Computed values

an ordered ZnS₀.₅Te₀.₅(112̄0) slab [P3m1] (6.1 Å film) was studied in HSE06, where its calculated smallest valence-to-conduction band gap at the same k-point equals 3.176 eV.

The (11-20) surface of Cu2InScO4 [P-3m1] (4.9 Å film) was studied in r2SCAN, where its calculated smallest valence-to-conduction band gap at the same k-point equals 0.747 eV.